Compound	Symmetry	Case	Method	Remark	Result
(100) Pt3SnBi2 surface	#63	-	RPBE	on (100), next to Bi and Pt	dissociative adsorption barrier of gas-phase O2 (RPBE) 0.59 eV; RPBE transition-state energy for O2 dissociation 0.59 eV; dissociative chemisorption energy of O2 with fragments on neighbouring sites at the RPBE level -1.01 eV
Pt2Ga3	P-3m1	(01-11) surface	RPBE	on (01−11), next to Ga	dissociative adsorption barrier of gas-phase O2 (RPBE) 0.07 eV